Computed values

At the r2SCAN meta-GGA level, Sr3HfCr2O9 (C2/m) shows a calculated gap between filled and empty bands at the mesh's k-points, which can be wider than the band gap (0 if under 0.1 eV) of 0.00 eV.

According to GGA-PBE, Mg2CdO3 (No. 71) has an energy of formation of -2.08 eV/atom.

At the WC level, Ga2SbBi (No. 160) (in the Al2SbBi lattice) shows a density of states at the Fermi level of 0.036 states/eV per atom.

At the DFT-LDA level, MgSnZnO3 (No. 156) shows a hole mass (harmonic mean over directions) of 3.288 m_e.

At the GGA-PBEsol level, WSiC2 (No. 156) shows an energy of formation of 0.20 eV/atom.

At the PBEsol+U level, potassium tetrafluoronickelate(II) (K2NiF4) (No. 139) shows a net moment of 0.00 μB/atom.

According to PET-OMat-S (machine-learned potential), MoTi2C2Si (No. 187) has an energy of formation of -0.67 eV/atom.

At the RPBE level, an isolated sheet of gallium(II) sulfide (GaS) (biaxial in-plane strain ε = +1.2%) shows a calculated band gap of 1.78 eV.

According to GGA-PBEsol, Bi3Se4Br (No. 12) (-0.8% [010] uniaxial strain) has an energy relative to the unstrained cell of 0.364 meV/atom and a uniaxial stress, positive in tension of -0.505 GPa.

According to GGA-PBEsol, LiVNCl (No. 187) has a volume of 11.7 Å³/atom.

At the CHGNet 0.3.0 (machine-learned potential) level, B2 MgSc (Pm-3m) shows a longitudinal speed of sound in a polycrystal of 4.066 km/s, a transverse speed of sound in a polycrystal of 1.695 km/s and an elastic Debye temperature of 201.0 K.

According to DFT-LDA, Ce3In (No. 221) has a density of 8.954 g/cm³, a mean distance to the nearest neighbour of 3.274 Å, a lattice constant a of 4.630 Å and a mean distance from the In site to its 12 nearest neighbours of 3.274 Å.

According to WC, Li2CuCl3 (P-3m1) (at 6 GPa) has a calculated band gap of 3.19 eV.

According to HSE06@PBE, an isolated sheet of zinc thioaluminate (ZnAl2S4) has a calculated smallest direct gap of 2.846 eV.

At the RPBE level, YGaAl2O6 (No. 6) (remark: doubtful: it includes the strain energy of another functional's geometry) shows an energy of formation of -2.50 eV/atom.

According to DFT-LDA, Pd6Ge2Si (No. 189) (P-62m ordering, 42% unlike pairs) has a calculated band gap of 0.00 eV.

At the GGA-PBEsol level, an isolated sheet of GeBiSbTe4 (biaxial in-plane strain ε = -0.5%) shows a calculated band gap of 0.39 eV.

At the GGA-PBEsol level, WCrO6 (No. 103) shows a density of 5.567 g/cm³, a mean distance to the nearest neighbour of 1.730 Å, a lattice constant a of 4.968 Å, a lattice constant c of 8.019 Å and a mean distance from the Cr site to its 5 nearest neighbours of 1.746 Å.

According to PBE+D3(BJ), Pb2CaI6 (P3m1) (+0.75% biaxial strain in the (0001) plane) has a mean electron mass of 0.35 m_e.

According to HSE06@PBE, K2TaNbO6 (No. 123) has a calculated band gap of 3.42 eV. Measurements on KTa0.5Nb0.5O3 (alloy) find a band gap of 3.6 eV.

At the GGA-PBEsol level, Ga2AlN3 (No. 156) shows a lattice constant a of 3.159 Å, a lattice constant c of 15.37 Å, a density of 5.211 g/cm³ and a mean distance to the nearest neighbour of 1.920 Å.

According to HSE06@PBE, a sheet of GaN has an ionization energy of 6.20 eV.

According to GGA-PBEsol, Li4Na2HgPb (No. 123) ((001)-plane biaxial strain: +1.6%) has a density of states within about 0.2 eV of the Fermi level of 0.417 states/eV per atom, an energy relative to the unstrained cell of 1.108 meV/atom and a mean in-plane stress, positive in tension of 0.652 GPa.

At the PBE+D3(BJ) level, HfReS2Se2 (No. 156) ((0001)-plane biaxial strain: +1.5%) shows a density of states within about 0.2 eV of the Fermi level of 0.515 states/eV per atom, an energy relative to the unstrained cell of 5.754 meV/atom and a mean in-plane stress, positive in tension of 3.100 GPa.

At the PET-MAD-S 1.6 (machine-learned potential) level, Hg3InGa2C3 (No. 189) shows an energy of formation of 0.67 eV/atom.

According to GGA-PBE, C15 MgZn2 (Fd-3m) (-1% biaxial strain in the (001) plane) has a calculated band gap of 0.00 eV. Experimentally, unstrained MgZn2 (phase not stated) has a band gap of 0 eV (metallic, no gap).

At the GGA-PBEsol level, InGa4As5 (I-4) shows a bulk modulus of 66 GPa.

At the SevenNet-0 (machine-learned potential) level, Sc3GaO6 (No. 155) (R32 ordering, 38% unlike pairs) shows an energy relative to the R3 order of 0.240 meV/atom.

According to GGA-PBE, baddeleyite-type TaNO has a hole mass (harmonic mean over directions) of 1.221 m_e.

According to GGA-PBEsol, Mg4SSeTe2 (No. 111) ((001)-plane biaxial strain: +0.5%) (remark: without LO-TO splitting) has a top optical phonon of 307 cm-1.

According to PET-OMat-S (machine-learned potential), NbW4 (No. 12) has a bulk modulus of 269 GPa.

At the GFN1-xTB (tight binding) level, C (Fd-3m) (+3% biaxial strain in the (110) plane, other dimensions held) shows a calculated smallest direct gap of 5.281 eV. In the lab, unstrained C (diamond, Fd-3m) shows a smallest direct gap of 7.3 eV.